{"formula": "hcp Ag", "sg": "P63/mmc", "case": "+1% biaxial strain in the (11-20) plane", "xc": "EAM (force field)", "lowest ω_opt(Γ) (< 0 if imaginary) [cm⁻¹]": 72.62}
{"formula": "WPd3", "sg": "I4/mmm", "case": "at 5 GPa", "xc": "MACE-MPA-0 (machine-learned potential)", "lowest ω_opt(Γ) (< 0 if imaginary) [cm⁻¹]": 101.2}